Task: estimate the r²SCAN+rVV10 result for a Si dangling bond (backed by three C) near the interface of Al2O3 on 4H-SiC(0001) (0.8 Å into the 4H-SiC from interface 1, the Si face, (0001), of 4H-SiC against Al2O3, total charge 0, reaction: Si• + NH3 → Si-NH2 + H) (remark: one path at one site in one model; an end point may not be fully relaxed; not checked against measurements).
Answer: final-state energy on the reaction path, measured from the unreacted neutral dangling bond and isolated NH3 -0.70 eV